Simulation summary

Compound, System, Method, Remark, s-orbital spin population in the atom's PAW sphere [electrons], p-electron spin moment of the atom within its PAW sphere [electrons], d contribution to the atomic spin moment inside the PAW sphere [electrons]
InGaZnO4 quenched into the amorphous state at 3 K ps⁻¹, "Ga atom (neighbours O at 1.81, 1.83, 1.86 and 1.89 Å; nearest metal Zn at 2.68 Å; 3.72 Å from the defect) at an O vacancy (charge +1; the missing O was bonded to 2 Ga and 1 Zn; nearest metals Ga at 1.8 Å, Zn at 2.0 Å, Ga at 2.6 Å, Ga at 3.0 Å and Zn at 3.5 Å)", LAK on r2SCAN geometries, a learned potential made the glass; this form is never the stable one in HSE06, 0.003, 0.003, 0.001